Computed values

surface-hydroxylated α-Al2O3(0001) with bridge-bonded OH at an areal density of 15.3 nm⁻², band of the rock of CH3 bonded to Si (the highest in wavenumber of 3 such; one mode per cell) at the reacting site after the step O-H* + O-SiMe2(NMe2)* → (O)2SiMe2* + HNMe2 (earlier: SiMe2(NMe2)2 binds at O-H and loses NMe2 as HNMe2), A_cell = 1.4 nm²; PBEsol (remark: not checked against measurements; the product may have lower forms; rough, from few k-points); infrared intensity (per cell, summed over both in-plane directions) 10 km/mol